compound & system & theory & remark & vertical defect level above the valence band edge of amorphous Si$_{3}$N$_{4}$, charge state +1 to 0 [eV] & reorganization energy in the final charge state, q = +1 → 0 [eV] & ΔQ (+1/0) [amu^½ Å] \\
\hline
N on O's site near the interface of SiO2 on Si3N4 & 5.2 Å into the amorphous SiO2 from interface 2, at a site bonded to 2 Si & HSE06 & one site in one model; one charge is only metastable; this method missed its lab check; includes rebonding & 3.72 & 4.82 & 5.6 \\